{"compound": "orthorhombic Pd4La2SrAs4", "space_group": "Pmmm, #47", "method": "r2SCAN meta-GGA", "resistivity times mean free path along worst axis [×10⁻¹⁶ Ω m²]": 68.7}
{"compound": "orthorhombic GaIrNi14", "space_group": "Amm2, #38", "method": "r2SCAN meta-GGA", "resistivity times mean free path along worst axis [×10⁻¹⁶ Ω m²]": 11.8, "spin polarisation of current [%]": 42}
{"compound": "tetragonal AlZn3Cu4", "space_group": "I4/mmm, #139", "method": "r2SCAN meta-GGA", "resistivity times mean free path along worst axis [×10⁻¹⁶ Ω m²]": 10.7}
{"compound": "monoclinic AgRhBa3", "space_group": "P21/m, #11", "method": "r2SCAN meta-GGA", "resistivity times mean free path along worst axis [×10⁻¹⁶ Ω m²]": 66.3}
{"compound": "orthorhombic AlNi2", "space_group": "Pnma, #62", "method": "r2SCAN meta-GGA", "resistivity times mean free path along worst axis [×10⁻¹⁶ Ω m²]": 24.8}
{"compound": "orthorhombic Pd4Sc2CaGe4", "space_group": "Immm, #71", "method": "r2SCAN meta-GGA", "resistivity times mean free path along worst axis [×10⁻¹⁶ Ω m²]": 42.0}
{"compound": "monoclinic Al3Ba2Si2", "space_group": "C2/m, #12", "method": "r2SCAN meta-GGA", "resistivity times mean free path along worst axis [×10⁻¹⁶ Ω m²]": 47.2}
{"compound": "La2PdPt3Ge4", "space_group": "P-4m2", "method": "r2SCAN meta-GGA", "resistivity times mean free path along worst axis [×10⁻¹⁶ Ω m²]": 55.3}
{"compound": "monoclinic Sn4Rh2Ni", "space_group": "C2/m, #12", "method": "r2SCAN meta-GGA", "resistivity times mean free path along worst axis [×10⁻¹⁶ Ω m²]": 27.9}
{"compound": "orthorhombic Sn2InPt2PdCe3", "space_group": "Amm2, #38", "method": "r2SCAN meta-GGA", "resistivity times mean free path along worst axis [×10⁻¹⁶ Ω m²]": 67.4}
{"compound": "orthorhombic Ga6Fe6Sc", "space_group": "Immm, #71", "method": "r2SCAN meta-GGA", "resistivity times mean free path along worst axis [×10⁻¹⁶ Ω m²]": 28.5, "spin polarisation of current [%]": 70}
{"compound": "YPd2In2", "space_group": "P4/nmm", "method": "r2SCAN meta-GGA", "resistivity times mean free path along worst axis [×10⁻¹⁶ Ω m²]": 33.5}
{"compound": "tetragonal Al6TaTi", "space_group": "P4/mmm, #123", "method": "r2SCAN meta-GGA", "resistivity times mean free path along worst axis [×10⁻¹⁶ Ω m²]": 33.9}
{"compound": "hexagonal RhNi4Fe", "space_group": "P6/mmm, #191", "method": "r2SCAN meta-GGA", "resistivity times mean free path along worst axis [×10⁻¹⁶ Ω m²]": 11.8, "spin polarisation of current [%]": 21}
{"compound": "tetragonal ZnRu2Mn", "space_group": "P4/mmm, #123", "method": "r2SCAN meta-GGA", "resistivity times mean free path along worst axis [×10⁻¹⁶ Ω m²]": 33.6}
{"compound": "orthorhombic Au4Sr3", "space_group": "Immm, #71", "method": "r2SCAN meta-GGA", "resistivity times mean free path along worst axis [×10⁻¹⁶ Ω m²]": 25.0}
{"compound": "TmCuPb", "space_group": "P63mc", "method": "r2SCAN meta-GGA", "resistivity times mean free path along worst axis [×10⁻¹⁶ Ω m²]": 120}
{"compound": "tetragonal CoMoV2", "space_group": "P4/mmm, #123", "method": "r2SCAN meta-GGA", "resistivity times mean free path along worst axis [×10⁻¹⁶ Ω m²]": 11.8, "spin polarisation of current [%]": 9}
{"compound": "hexagonal IrRu3", "space_group": "P63/mmc, #194", "method": "r2SCAN meta-GGA", "resistivity times mean free path along worst axis [×10⁻¹⁶ Ω m²]": 5.68}
{"compound": "orthorhombic SnNi3", "space_group": "Pmmn, #59", "method": "r2SCAN meta-GGA", "resistivity times mean free path along worst axis [×10⁻¹⁶ Ω m²]": 13.3}
{"compound": "tetragonal Pt12Pd3Ru", "space_group": "P4/mmm, #123", "method": "r2SCAN meta-GGA", "resistivity times mean free path along worst axis [×10⁻¹⁶ Ω m²]": 9.38, "spin polarisation of current [%]": 17}
{"compound": "Ti5RhPt4", "space_group": "P4/mmm", "method": "r2SCAN meta-GGA", "resistivity times mean free path along worst axis [×10⁻¹⁶ Ω m²]": 13.7}
{"compound": "tetragonal Sn3Pt12Rh", "space_group": "P4/mmm, #123", "method": "r2SCAN meta-GGA", "resistivity times mean free path along worst axis [×10⁻¹⁶ Ω m²]": 33.6, "spin polarisation of current [%]": 6}
{"compound": "monoclinic Ir5La7", "space_group": "C2/m, #12", "method": "r2SCAN meta-GGA", "resistivity times mean free path along worst axis [×10⁻¹⁶ Ω m²]": 28.7}
{"compound": "monoclinic Ga2NiCa2", "space_group": "C2/m, #12", "method": "r2SCAN meta-GGA", "resistivity times mean free path along worst axis [×10⁻¹⁶ Ω m²]": 44.7}
{"compound": "Ca2RhAu3Ge4", "space_group": "P-4m2", "method": "r2SCAN meta-GGA", "resistivity times mean free path along worst axis [×10⁻¹⁶ Ω m²]": 24.1}
{"compound": "WRu6Al5", "space_group": "Cmmm", "method": "r2SCAN meta-GGA", "resistivity times mean free path along worst axis [×10⁻¹⁶ Ω m²]": 13.4}
{"compound": "orthorhombic Sc3As2", "space_group": "Pnma, #62", "method": "r2SCAN meta-GGA", "resistivity times mean free path along worst axis [×10⁻¹⁶ Ω m²]": 74.1}
{"compound": "monoclinic Pt4Y3Ge6", "space_group": "P21/m, #11", "method": "r2SCAN meta-GGA", "resistivity times mean free path along worst axis [×10⁻¹⁶ Ω m²]": 41.5}
{"compound": "CrB-type RuTh", "method": "r2SCAN meta-GGA", "resistivity times mean free path along worst axis [×10⁻¹⁶ Ω m²]": 34.6}
{"compound": "La3CoIn", "space_group": "P1", "method": "r2SCAN meta-GGA", "resistivity times mean free path along worst axis [×10⁻¹⁶ Ω m²]": 49.7}
{"compound": "monoclinic Ir7Rh3", "space_group": "C2/m, #12", "method": "r2SCAN meta-GGA", "resistivity times mean free path along worst axis [×10⁻¹⁶ Ω m²]": 5.39}